Simulation summary

oxidation of the Si–H bond in the SiGe cluster model Si(GeH$_{3}$)$_{3}$–H by H$_{2}$SO$_{5}$ in aqueous solution, 3 additional explicit water molecules, 1 M preassociated etchant, single-step oxidation; r2SCAN-D4/SMD//B3LYP-D4 (remark: this method missed its lab check; the change with temperature is unreliable; B3LYP-D4 and ωB97M-V disagree, so the saddle may be misplaced); decadic logarithm of the Eyring–Polanyi rate per bond in s⁻¹ at 80 °C with the pre-formed etchant complex at 1 mol dm⁻³ 0.6; decadic logarithm of the Eyring–Polanyi rate per bond in s⁻¹ at 130 °C with the pre-formed etchant complex at 1 mol dm⁻³ 1.0